Calculated properties

1. InAl2As2Sb [No. 119], neutral As on the Al site (As(Al)), 54-atom supercell: PBEsol computed energy gap between occupied and unoccupied states 0.140 eV
2. Au4Cu3 [I4/mmm]: PET-OMat-S (machine-learned potential) lowest zone-center optical phonon frequency (negative if imaginary) 44.92 cm-1
3. Co2PtPdSi2 [No. 99]: r2SCAN formation enthalpy -0.48 eV atom⁻¹
4. (110)-oriented Sr2RuH6 surface [No. 225], d_slab = 10.6 Å: LDA surface energy γ 0.91 J m⁻²
5. La2Au7Al3 [No. 10], Pb on the Al site (Pb(Al)) (next to 2 Al and 6 Au), site fraction 1/6: r2SCAN electronic DOS in a window of about ±0.4 eV centered on the Fermi energy 0.410 states/eV per atom
6. ScZrInGa [No. 99]: WC electronic DOS in a window of about ±0.2 eV centered on the Fermi energy 0.997 states/eV per atom
7. MgTl2Cl4 [No. 12]: r2SCAN volume per atom 26.7 Å³ per atom
8. AsP3 [No. 160], neutral As-site vacancy (V(As)), 64-atom host supercell, As-rich regime: rVV10 formation energy E_f 1.63 eV
9. EuCoO3 [Pnma]: PBEsol formation enthalpy -2.08 eV atom⁻¹
10. CrRu3 [Imm2]: r²SCAN+rVV10 electronic DOS in a window of about ±0.2 eV centered on the Fermi energy 0.967 states/eV per atom, mean Fermi velocity ⟨vF⟩ 4.158 10⁵ m/s
11. Ni3C [R-3c]: r²SCAN+SOC electronic DOS in a window of about ±0.4 eV centered on the Fermi energy 0.581 states/eV per atom
12. (11-20)-oriented Ba4SSe3 surface [No. 166], d_slab = 9.2 Å: HSE06 EA 1.61 eV
13. Li4NpO5 [I4/m], neutral H interstitial, 30-atom cell: PBEsol+U M_tot per cell 4 μ_B, largest single-site spin moment (m_max) 1.684 μ_B
14. LaPt2Zn2 [No. 10], Ag on the Zn site (Ag(Zn)), site fraction 1/12: HSE06 electronic DOS in a window of about ±0.4 eV centered on the Fermi energy 0.381 states/eV per atom
15. KFeCr2O8 [C2/m], neutral Cr interstitial, 36-atom cell: r²SCAN+rVV10 (remark: not the ground state) M_tot per cell 17 μ_B, largest single-site spin moment (m_max) 3.840 μ_B
16. A15 V3Sn, Au on the Sn site (Au(Sn)), site fraction 1/8: HSE06 electronic DOS in a window of about ±0.4 eV centered on the Fermi energy 0.836 states/eV per atom
17. LaY3O6 [No. 146], neutral Y-site vacancy (V(Y)) (site 3 of 3), 70-site supercell, all Δμ = 0 relative to the elemental phases: r²SCAN+rVV10 formation energy E_f 14.12 eV
18. (100)-oriented TiFePt2 surface [No. 139], d_slab = 3.8 Å: r2SCAN (remark: doubtful) magnetic moment per atom 0.62 Bohr magnetons per atom
19. Ta3Nb4Rh, (110) film, about 9 Å thick, with Mo for the outermost Nb: HISS computed band-gap energy 0.00 eV
20. (100)-oriented CaAu2GaAl surface [No. 129], d_slab = 8.6 Å: PBEsol surface energy γ 1.03 J m⁻²
21. Cd2SnBr6 [No. 12], isolated sheet, 1-layer: SOGGA EA 3.71 eV
22. Ti2AlC MAX phase [P63/mmc], Sc substituting for Ti, 1 in 16: r2SCAN electronic DOS in a window of about ±0.4 eV centered on the Fermi energy 0.383 states/eV per atom
23. Ag8Si [No. 12]: r2SCAN volume per atom 17.0 Å³ per atom
24. RuAg2Zn5 [No. 12], Ga on the Zn site (Ga(Zn)) (next to 4 Ru and 8 Zn), site fraction 1/20: HSE06 ΔE_sub -0.03 eV
25. (010)-oriented La3RuSn surface [No. 11], d_slab = 3.6 Å: EV93 electronic DOS in a window of about ±0.2 eV centered on the Fermi energy 1.270 states/eV per atom
26. (11-20)-oriented Ba2PtCuZn6 surface [No. 166], d_slab = 9.9 Å: r²SCAN+SOC electronic DOS in a window of about ±0.2 eV centered on the Fermi energy 0.459 states/eV per atom
27. (100)-oriented PrCu2Sn2 surface [No. 129], d_slab = 4.4 Å: MACE-MPA-0 (machine-learned potential) surface energy γ 0.80 J m⁻²
28. (100)-oriented Sr4BiTe2Br surface [No. 139], d_slab = 13.2 Å: PBEsol EA 2.72 eV
29. ScCu4P2 [No. 136], neutral Cu on the Sc site (Cu(Sc)), 28-site supercell, all Δμ = 0 relative to the elemental phases: PET-OMat-S (machine-learned potential) formation energy E_f 3.52 eV
30. Y2Sc2CSb2 [No. 139], Bi on the Sb site (Bi(Sb)), site fraction 1/10: r²SCAN+SOC electronic DOS in a window of about ±0.4 eV centered on the Fermi energy 0.704 states/eV per atom
31. (11-20)-oriented SrLaCu2Sb2 surface [No. 164], d_slab = 4.4 Å: HSE06 (remark: doubtful: it includes the strain energy of another functional's geometry) surface energy γ 0.91 J m⁻²
32. CuTeSeCl [No. 14], isolated sheet, 2 monolayers: HSE06+D3 ionization potential (IP) 6.07 eV